Simulation summary

| formula | space group | functional | result |
|---|---|---|---|
| LaNiIn | P-62m | r2SCAN | elastic constant (C11) 103 GPa; elastic constant (C12) 52.8 GPa; elastic constant (C13) 71.6 GPa; elastic constant (C33) 97.4 GPa; elastic constant (C44) 41.8 GPa |
| ScSn2 | Cmcm, orthorhombic | r2SCAN | elastic constant (C11) 116 GPa; elastic constant (C12) 39.7 GPa; elastic constant (C13) 63.4 GPa; elastic constant (C22) 99.4 GPa; elastic constant (C23) 38.3 GPa; elastic constant (C33) 130 GPa |
| KAlP4O12 | C2/m | r2SCAN | elastic constant (C46) -2.0 GPa |
| CaSc3Ga4 | P4/mmm, tetragonal | r2SCAN | elastic constant (C11) 144 GPa; elastic constant (C12) 7.6 GPa; elastic constant (C13) 61.0 GPa; elastic constant (C33) 92.9 GPa; elastic constant (C44) 66.6 GPa; elastic constant (C66) 14.1 GPa |
| PS2 | P21 | r²SCAN+rVV10 | elastic constant (C46) -1.5 GPa |
| MnV3O9 | C2/c | r²SCAN+U | elastic constant (C11) 60.9 GPa; elastic constant (C12) 34.8 GPa; elastic constant (C13) 14.9 GPa; elastic constant (C22) 104 GPa; elastic constant (C23) 32.0 GPa; elastic constant (C33) 65.4 GPa |
| Y8P3Te3Se | R-3m, rhombohedral | r²SCAN+rVV10 | elastic constant (C11) 136 GPa; elastic constant (C12) 35.8 GPa; elastic constant (C13) 51.1 GPa; elastic constant (C33) 109 GPa; elastic constant (C44) 57.3 GPa; elastic constant (C14) -20.9 GPa |
| NdCr2B6 | Immm, orthorhombic | r2SCAN | elastic constant (C11) 416 GPa; elastic constant (C12) 78.9 GPa; elastic constant (C13) 74.4 GPa; elastic constant (C22) 358 GPa; elastic constant (C23) 134 GPa; elastic constant (C33) 491 GPa |
| Y3Ag4Ga2 | C2/m, monoclinic | r2SCAN | elastic constant (C44) 33.8 GPa; elastic constant (C55) 33.8 GPa; elastic constant (C66) 32.9 GPa; elastic constant (C15) -13.8 GPa; elastic constant (C25) -13.9 GPa; elastic constant (C35) -15.8 GPa |
| Nd4V5Si4O22 | P-1, triclinic | r²SCAN+U | elastic constant (C44) 86.1 GPa; elastic constant (C55) 58.2 GPa; elastic constant (C66) 103 GPa; elastic constant (C14) 2.1 GPa; elastic constant (C15) 5.1 GPa; elastic constant (C16) 3.5 GPa |
| La6InSb2Te3 | C2/m, monoclinic | r²SCAN+rVV10 | elastic constant (C44) 59.9 GPa; elastic constant (C55) 24.4 GPa; elastic constant (C66) 19.2 GPa; elastic constant (C15) 18.3 GPa; elastic constant (C25) -10.0 GPa; elastic constant (C35) -7.7 GPa |
| La2CrGa6 | Fm-3m, cubic | r2SCAN | elastic constant (C11) 159 GPa; elastic constant (C12) 27.0 GPa; elastic constant (C44) 31.4 GPa |
| C16H22N2 | P-1 | r²SCAN+rVV10 | elastic constant (C11) 23.2 GPa; elastic constant (C12) 14.7 GPa; elastic constant (C13) 8.1 GPa; elastic constant (C22) 24.4 GPa; elastic constant (C23) 4.5 GPa; elastic constant (C33) 20.5 GPa |
| ErPd2Ge | Pnma, orthorhombic | r2SCAN | elastic constant (C44) 42.4 GPa; elastic constant (C55) 54.5 GPa; elastic constant (C66) 55.8 GPa |
| Ca2AlRuO6 | C2/m, monoclinic | r2SCAN | elastic constant (C11) 342 GPa; elastic constant (C12) 99.7 GPa; elastic constant (C13) 133 GPa; elastic constant (C22) 332 GPa; elastic constant (C23) 123 GPa; elastic constant (C33) 350 GPa |
| Mn5Fe5Ga2 | C2/m | r2SCAN | elastic constant (C46) 4.7 GPa |
| Cu3Nb2O8 | P-1 | r2SCAN | elastic constant (C44) 33.3 GPa; elastic constant (C55) 37.1 GPa; elastic constant (C66) 58.8 GPa; elastic constant (C14) 7.6 GPa; elastic constant (C15) 43.5 GPa; elastic constant (C16) -13.7 GPa |
| MnCr2IrO8 | Cmmm, orthorhombic | r²SCAN+U | elastic constant (C44) 143 GPa; elastic constant (C55) 110 GPa; elastic constant (C66) 34.2 GPa |
| Ca2YMoO6 | C2/m, monoclinic | r²SCAN+U | elastic constant (C11) 250 GPa; elastic constant (C12) 78.9 GPa; elastic constant (C13) 114 GPa; elastic constant (C22) 245 GPa; elastic constant (C23) 111 GPa; elastic constant (C33) 255 GPa |
| BaPo | Fm-3m, cubic | r²SCAN+rVV10 | elastic constant (C11) 72.7 GPa; elastic constant (C12) 7.6 GPa; elastic constant (C44) 10.6 GPa |
| Hf3ZrC2S2 | P3m1 | r2SCAN | elastic constant (C11) 331 GPa; elastic constant (C12) 90.6 GPa; elastic constant (C13) 109 GPa; elastic constant (C33) 347 GPa; elastic constant (C44) 148 GPa; elastic constant (C14) -1.1 GPa |
| Ti3Ta2MoB4 | Amm2, orthorhombic | r2SCAN | elastic constant (C44) 190 GPa; elastic constant (C55) 187 GPa; elastic constant (C66) 204 GPa |
| C18H26CuN4O4 | P-1 | r²SCAN+rVV10 | elastic constant (C45) -1.5 GPa; elastic constant (C46) -4.2 GPa; elastic constant (C56) 4.3 GPa |
| Co2(OH)3Cl | C2/m, monoclinic | r²SCAN+U | elastic constant (C11) 97.9 GPa; elastic constant (C12) 53.8 GPa; elastic constant (C13) 36.5 GPa; elastic constant (C22) 90.3 GPa; elastic constant (C23) 31.9 GPa; elastic constant (C33) 108 GPa |